Calculated properties

LaLuP2 (R-3m); hybrid DFT (HSE06); computed energy band gap: 0.00 eV
Ba3SrBi2O (Immm); DFT (r2SCAN); computed energy band gap: 0.77 eV
Na3TeF (Pm-3m), under biaxial strain of -2.4% in the (001) plane; HSE12+SOC; computed energy band gap: 3.52 eV
Cd2Zn3O5 (Cm), uniaxially strained by -1.2% along [100]; DD-RSH-CAM; computed energy band gap: 2.43 eV [observed: Cd0.4Zn0.6O (alloy, wurtzite, P63mc): optical gap = 2.95 eV (direct, electrodeposited polycrystalline film, optical transmission)]
Hf2Cu2Si2AsP (P4mm); hybrid DFT (HSE06); computed energy band gap: 0.00 eV
Co4Ni5 (I4/mmm); hybrid DFT (HSE06); computed energy band gap: 0.00 eV
CsRbH2I4 (I422); SOGGA11-X; computed energy band gap: 5.99 eV
tetragonal platinum(II) sulfide; MN12-SX; computed energy band gap: 1.88 eV [observed: optical gap = 0.8 eV (tetragonal, B17, polycrystal)]